GeO2 (001) (space group C2/m, monoclinic), 6.0 Å thick film by MACE-MPA-0 (machine-learned potential) -> surface formation energy 0.53 J m⁻²
In3GaAlSb5 (100) (space group Imm2, orthorhombic), 9.0 Å thick film by r2SCAN+SOC (remark: doubtful: it includes the strain energy of another functional's geometry) -> surface formation energy 0.49 J m⁻²
Y4ScAu5 (space group P4/mmm), (110) surface, 4.9 Å film by HSE06 hybrid DFT (remark: doubtful: it includes the strain energy of another functional's geometry) -> surface formation energy 1.07 J m⁻²
AgAl3 (010) (space group Pmmn, orthorhombic), 4.0 Å thick film by r2SCAN+rVV10 (remark: doubtful: it includes the strain energy of another functional's geometry) -> surface formation energy 1.32 J m⁻²